DFT results

Formula & Symmetry & System & Method & Remark & Result \\
\hline
(11$\bar{2}$0) trigonal Y$_{3}$Sb$_{2}$S surface & P$\bar{3}$m1, trigonal & 12.5 Å thick film & DFT (LDA) & doubtful: it includes the strain energy of another functional's geometry & surface energy 1.16 J m-2 \\
monoclinic WAlO$_{4}$ & C2/m, monoclinic & - & BEEF-vdW & - & calculated max. energy gap near E$_{F}$ 1.184 eV; calculated gap between the highest occupied and lowest unoccupied levels 1.184 eV \\
AuAgCu2 & Pmmm & neutral Cu vacancy, 32-atom cell & DFT-HSE06 & - & density of states within about 0.4 eV of the Fermi energy 0.214 states/eV per atom \\
(11$\bar{2}$0) hexagonal ordered Hf$_{0.5}$Ti$_{0.5}$Pd$_{2}$Al surface & P$\bar{6}$m2, hexagonal & 10.6 Å thick film & vdW-DF3-opt1 & - & density of states within about 0.2 eV of the Fermi energy 0.775 states/eV per atom \\
triclinic Ta$_{3}$WS$_{6}$Te$_{2}$ & P1, triclinic & phosphorus replacing sulfur (next to 2 Ta and 1 W), 1 in every 24 substituted & PET-MAD-S 1.6 (machine-learned potential) & doubtful: it includes the strain energy of another functional's geometry & substitution energy 1.89 eV \\
(001) orthorhombic HfAs surface & Cmcm, orthorhombic & 10.9 Å thick film & r²SCAN+SOC & - & workfunction 3.12 eV \\
chalcopyrite AgInSe2 & I-42d & W substituting for In, 1 in 8 & DFT-HSE06 & - & substitution energy 3.46 eV \\
Cr2AlC & R3m & - & DFT-HSE06 & doubtful: it includes the strain energy of another functional's geometry & formation energy from the elements 0.33 eV atom⁻¹ \\
(110) tetragonal Co$_{4}$NiAl$_{5}$ surface & P4/mmm, tetragonal & 4.0 Å thick film & DFT-PBEsol & - & density of states within about 0.2 eV of the Fermi energy 1.357 states/eV per atom \\
(10$\bar{1}$1) rhombohedral Fe$_{3}$Ge$_{2}$ surface & R$\bar{3}$m, rhombohedral & 16.7 Å thick film & vdW-DF-cx & - & net magnetization 1.00 μB/atom \\
orthorhombic Ta$_{2}$Nb$_{6}$Co & Immm, orthorhombic & - & DFT-PBEsol & - & density of states within about 0.4 eV of the Fermi energy 0.989 states/eV per atom; energy of mixing ΔE$_{mix}$ (reference states: Ta$_{8}$Co and Nb$_{8}$Co, both in space group I4/mmm) 8.797 meV atom⁻¹ \\
Hf4SSe7 & Pm & neutral Se vacancy (site 3 of 7), 24-atom cell & optB88-vdW & doubtful: the moment doesn't fit the electron count, so bands are partly filled on this k-mesh & calculated gap between the highest occupied and lowest unoccupied levels 0.000 eV \\
tetragonal MnCo$_{2}$Ga$_{3}$ & P4/mmm, tetragonal & - & DFT-r2SCAN & - & bulk modulus B 149 GPa \\
trigonal Ba$_{3}$Ta$_{2}$TiO$_{9}$ & P$\bar{3}$m1, trigonal & - & r²SCAN+SOC & - & density of states within about 0.4 eV of the Fermi energy 0.252 states/eV per atom \\
(10$\bar{1}$0) trigonal BaV$_{2}$CoO$_{8}$ surface & P$\bar{3}$, trigonal & 4.5 Å thick film & DFT-PBEsol & - & net magnetization 0.08 μB/atom \\
rhombohedral FeRh$_{4}$Si$_{2}$ & R$\bar{3}$m, rhombohedral & - & DFT-r2SCAN & - & density of states within about 0.2 eV of the Fermi energy 0.289 states/eV per atom; spin polarisation near the Fermi level 2.29 %; largest single-site spin moment (m$_{max}$) 3.260 μ_B \\